Simulation summary

[r2SCAN meta-GGA] Na3BeO3 in P2_1/c: magnetisation = 0.15 T
[r2SCAN meta-GGA] Fe3Ni6Cu in P2_1/m: volume = 11 Å³ per atom
[r2SCAN+rVV10 shifted to the HSE06 gap] TlCaTeBr in R3m: refractive index at 589 nm (across c) = 2.61, refractive index at 589 nm (along c) = 2.63
[r2SCAN meta-GGA] WPt5Cu2 in I4/mmm: shear modulus = 86.8 GPa, Young's modulus = 233 GPa, Poisson ratio = 0.34, density = 18.6 g/cm³, hydrostatic bulk modulus = 243 GPa, universal anisotropy index = 0.71
[r2SCAN meta-GGA] Hf6N5 in C2/m: width of hyperbolic range = 0.00 eV, mean interband ε2 from 800 to 2500 nm = 41
[r2SCAN meta-GGA] Sc3Ru3AsP2 in P-62m: nearest neighbours (Ru–As) = 2.48 Å, nearest neighbours (Ru–P) = 2.50 Å, nearest neighbours (Sc–P) = 2.71 Å
[r2SCAN meta-GGA] Ni3Rh4Ir in C2/m: resistivity times mean free path along worst axis = 8.88 ×10⁻¹⁶ Ω m², spin polarisation of current = -36 %
[r2SCAN+rVV10] LiBaBiSe3 in P2_1/m: band centre from the valence band top (filled shells, Se 4p) = -1.53 eV
[r2SCAN shifted to the HSE06 gap] Ca2MgV2O8·2H2O in P-1: refractive index at 589 nm (at 19° from a) = 1.88, refractive index at 589 nm (at 45° from c) = 1.90, refractive index at 589 nm (at 30° from b) = 1.95
[r2SCAN+rVV10 shifted to the HSE06 gap] RbPbRhCl6 in P312: refractive index at long wavelengths = 1.86, electronic permittivity = 3.46, refractive index at 589 nm = 1.92, birefringence at long wavelengths = 0.061, birefringence at 589 nm = 0.070, Abbe number = 20
[r2SCAN+U+rVV10] MoP5O15 in P2_1/m: other spins edge below the valence band top = 0.00 eV, other spins edge above the conduction band bottom = 1.51 eV
[r2SCAN meta-GGA] BaMg2AgGa in I4mm: interband ε2 (3 eV) = 7.3, interband ε2 (5 eV) = 3.6